Computed values

At the DFT-r2SCAN level, neutral O at an interstitial site (O_i) in tetragonal Ca4CuGa [I422, #97] (simulation box of 24 atoms) shows a maximum host-atom displacement of 0.241 Å.